First-principles data

HfSi2C3 (Pmm2) | MS-B86bl | CBM effective mass 0.38 m0